DFT results

bare Ru(0001), one impact of a neutral 25 eV Ar atom, incident along the normal, on a line that passes 1.49 Å from Ru at the top and 1.54 Å from Ru at the top, slab at 0 K, depths below the host's highest atom, negative above it by r2SCAN molecular dynamics (remark: one trajectory, not a mean) → nearest-neighbor distance of the projectile at t = 36.4 fs 1.75 Å, nearest-neighbor distance of the projectile at t = 74.8 fs 2.62 Å, nearest-neighbor distance of the projectile at t = 95.2 fs 2.84 Å, nearest-neighbor distance of the projectile at t = 113.2 fs 3.14 Å, nearest-neighbor distance of the projectile at t = 147.4 fs 4.06 Å, nearest-neighbor distance of the projectile at t = 164.4 fs 4.60 Å
magnesia (MgO), vanadium substituting for magnesium, charge +2, spin 1/2, about D4h symmetry, nucleus: O with 1 V at 1.90 Å and 5 Mg at 2.16 to 2.37 Å, 1.9 Å from the atom with the most spin, mean of 2 alike by r2SCAN on HSE06 geometries → ¹⁷O quadrupolar coupling constant C_Q -1.07 MHz, atomic spin population (Voronoi partitioning) -0.028 electrons